DFT results

1. amorphous InZnO_x (In/Zn = 1/3), Zn atom (neighbours O at 1.95, 1.98 and 2.04 Å; nearest metal Zn at 2.81 Å; 1.84 Å from the defect) with the most spin in its sphere at an O vacancy (charge +1; the missing O was bonded to 2 In and 2 Zn; nearest metals Zn at 1.8 Å, In at 2.1 Å, Zn at 2.2 Å, In at 2.9 Å and Zn at 3.0 Å): HSE06 on r²SCAN geometries (remark: not checked against measurements; a learned potential made the glass; it may ionize in a larger cell; the isotropic part lacks core polarization; this form is never the stable one in HSE06) Fermi contact term a_iso for ⁶⁷Zn 296 MHz, principal ⁶⁷Zn hyperfine coupling constant of smallest magnitude 287 MHz, ⁶⁷Zn HFC tensor principal value of intermediate magnitude 288 MHz, ⁶⁷Zn hyperfine tensor eigenvalue of greatest magnitude 313 MHz
2. amorphous GaZnO_x (Ga/Zn = 1/1), Zn atom (neighbours O at 1.92, 1.94 and 2.04 Å; H at 1.84 Å; nearest metal Ga at 2.89 Å; 1.84 Å from the defect) at an O vacancy holding one H (charge 0; as H on metal; the missing O was bonded to 2 Ga and 2 Zn; nearest metals Ga at 1.6 Å, Ga at 1.7 Å, Zn at 2.1 Å, Zn at 2.4 Å and Zn at 2.9 Å): r2SCAN (remark: not checked against measurements; a learned potential made the glass; the isotropic part lacks core polarization; this form is never the stable one in HSE06) Fermi contact term a_iso for ⁶⁷Zn 37.2 MHz, principal ⁶⁷Zn hyperfine coupling constant of smallest magnitude 33.5 MHz, ⁶⁷Zn HFC tensor principal value of intermediate magnitude 34.5 MHz, ⁶⁷Zn hyperfine tensor eigenvalue of greatest magnitude 43.7 MHz